Simulation summary

DFT (PBEsol) predicts that KAlSbH (space group R3m) (+1% biaxial strain in the (0001) plane) has a lowest optical phonon at the zone centre (negative if imaginary) of 82.89 cm⁻¹, a mean electronic relative permittivity of 7.139, a long-wavelength refractive index (mean over directions) of 2.672 and a birefringence (extraordinary less ordinary index) of -0.733. DFT (PBEsol) predicts that the zirconium gold phosphide Zr6AuP2 (space group P-62m) has a lowest optical phonon at the zone centre (negative if imaginary) of 91.11 cm⁻¹, a resistivity from phonons at 300 K (in the basal plane) of 90.09 μΩ cm, a resistivity from phonons at 300 K (along c) of 32.01 μΩ cm, an electron-phonon coupling constant λ of 0.489 and an electrons' mean free path at 300 K of 3.343 nm. r2SCAN meta-GGA gives Ti2CuSn (space group P4/mmm) a lowest optical phonon at the zone centre (negative if imaginary) of 127.4 cm⁻¹. r²SCAN+D3(BJ) gives ordered ZrI0.5Cl0.5Br2 (space group Pm) a lowest optical phonon at the zone centre (negative if imaginary) of 41.94 cm⁻¹. PET-MAD-S 1.6 (machine-learned potential) predicts that the Ba-Mg-Al compound BaMg6Al2 (space group P4/mmm) has a lowest optical phonon at the zone centre (negative if imaginary) of 94.25 cm⁻¹. DFT (PBEsol) gives the strontium barium silicide SrBaSi (space group P42/mmc) a lowest optical phonon at the zone centre (negative if imaginary) of 35.08 cm⁻¹. r²SCAN+D3(BJ) gives Re3SnS6Se2 (space group P3m1) a lowest optical phonon at the zone centre (negative if imaginary) of 14.40 cm⁻¹. r²SCAN+D3(BJ) gives H2InCl5 (space group P1) (cell parameters taken from H2GaCl5) a lowest optical phonon at the zone centre (negative if imaginary) of 52.52 cm⁻¹. r2SCAN meta-GGA predicts that KGaSiS4 (space group I-4) has a lowest optical phonon at the zone centre (negative if imaginary) of 79.86 cm⁻¹, a mean electronic relative permittivity of 4.331, a long-wavelength refractive index (mean over directions) of 2.081 and a birefringence (extraordinary less ordinary index) of -0.056. BEEF-vdW predicts that ordered Sn0.5Ge0.5Se0.5Te0.5 (space group R3m) has a lowest optical phonon at the zone centre (negative if imaginary) of 51.24 cm⁻¹. r2SCAN meta-GGA predicts that ordered Si0.5Ge0.5 (space group Imm2) has a lowest optical phonon at the zone centre (negative if imaginary) of 108.4 cm⁻¹. DFT (PBEsol) predicts that cesium lithium sulfate (CsLiSO4) (space group F-43m) has a lowest optical phonon at the zone centre (negative if imaginary) of 34.53 cm⁻¹, a mean electronic relative permittivity of 2.373, a long-wavelength refractive index (mean over directions) of 1.541 and a birefringence (extraordinary less ordinary index) of 0.000. DFT-LDA gives BaSiF6 (space group Fm-3m) a lowest optical phonon at the zone centre (negative if imaginary) of -27.99 cm⁻¹, a mean electronic relative permittivity of 1.850, a long-wavelength refractive index (mean over directions) of 1.360 and a birefringence (extraordinary less ordinary index) of 0.000. WC gives the Ba-Ag compound Ba2Ag (space group P-3m1) a lowest optical phonon at the zone centre (negative if imaginary) of 60.63 cm⁻¹. DFT (PBEsol) predicts that Ga2Al2BP5 (space group R3m) has a lowest optical phonon at the zone centre (negative if imaginary) of 63.98 cm⁻¹. DFT (PBEsol) gives LaPdIn2Si (space group Imm2) a lowest optical phonon at the zone centre (negative if imaginary) of 37.07 cm⁻¹. DFT (PBEsol) predicts that KCuGaBO4 (space group I-4) has a lowest optical phonon at the zone centre (negative if imaginary) of 55.91 cm⁻¹. r2SCAN meta-GGA gives tantalum arsenide (TaAs) (space group I41md) (under uniaxial strain of +1% in the [001] direction) a lowest optical phonon at the zone centre (negative if imaginary) of 123.4 cm⁻¹. PET-MAD-S 1.6 (machine-learned potential) gives the niobium titanium carbide NbTi5C6 (space group P-3m1) a lowest optical phonon at the zone centre (negative if imaginary) of 107.2 cm⁻¹. DFT (PBEsol) predicts that the Sr-Ca-Zn-Ga compound SrCaZnGa (space group F-43m) has a lowest optical phonon at the zone centre (negative if imaginary) of 74.87 cm⁻¹, an electron-phonon coupling constant λ of 0.690 and an electrons' mean free path at 300 K of 4.193 nm. BEEF-vdW gives the Pt-Au compound Pt5Au (space group P4/mmm) (+2.4% biaxial strain parallel to (001), zero out-of-plane strain) a lowest optical phonon at the zone centre (negative if imaginary) of 36.66 cm⁻¹. DFT (PBEsol) predicts that Cd3Ge3S2Se2Te2 (space group Cm) (remark: doubtful: differences from other cells or methods may come from unequal k-meshes, smearings or other settings) has a lowest optical phonon at the zone centre (negative if imaginary) of -48.04 cm⁻¹. HSE06 hybrid DFT predicts that tetragonal molybdenum dioxide has a lowest optical phonon at the zone centre (negative if imaginary) of 171.9 cm⁻¹. r2SCAN meta-GGA gives In4Al4NAs7 (space group R3m) (at 2 GPa) a lowest optical phonon at the zone centre (negative if imaginary) of 26.80 cm⁻¹.